| Formula | Theory | Shortest Zn–C bond distance between the central atom and a ligand [angstrom] | Maximum Zn-C distance between the central atom and its ligands [angstrom] | IAO atomic charge at the Zn centre [e] | Bader charge of the central Zn atom [e] |
|---|---|---|---|---|---|
| gaseous ZnEt2(C2H4) | PBE0-D3(BJ) | 1.946 | 3.172 | 1.16 | 0.80 |